Computed values

Formula & Symmetry & Method & Result \\
\hline
C$_{10}$H$_{4}$BrFO$_{3}$ & P2$_{1}$2$_{1}$2$_{1}$ & r2SCAN+rVV10 & nearest neighbours (C–H) 1.08 Å; nearest neighbours (C–O) 1.22 Å; nearest neighbours (C–F) 1.33 Å; nearest neighbours (C–C) 1.36 Å; nearest neighbours (C–Br) 1.88 Å \\
MgSnAsP & I2$_{1}$2$_{1}$2$_{1}$ & r2SCAN+rVV10 & gap slope with pressure 85.3 meV/GPa; calculated gap slope with log volume -5.06 eV; calculated least direct gap slope with log volume -5.06 eV; hydrostatic bulk modulus 59.3 GPa \\
C6H8AuN3 & C2/m, #12 & r2SCAN+SOC & valence spin splitting 0.00 meV; valence spin splitting coefficient α 0.00 eV Å; conduction spin splitting 0.00 meV; conduction spin splitting coefficient α 0.00 eV Å \\
C$_{20}$H$_{10}$Cl$_{2}$N$_{2}$ & C2/c & r2SCAN+rVV10 & electrons per atom (filled shells, C 2p) 2.7; band centre from the valence band top (filled shells, C 2p) -4.99 eV; electrons per atom (filled shells, H 1s) 0.7; band centre from the valence band top (filled shells, H 1s) -5.85 eV; electrons per atom (filled shells, N 2p) 3.5; band centre from the valence band top (filled shells, N 2p) -3.89 eV \\